{"compound": "Ag4CaCdN2I2", "space_group": "I4/mmm", "method": "SCAN", "remark": "doubtful: it includes the strain energy of another functional's geometry", "E_mix (ref. Ag2CaNI and Ag2CdNI, both P4/mmm) [meV atom⁻¹]": -20.04}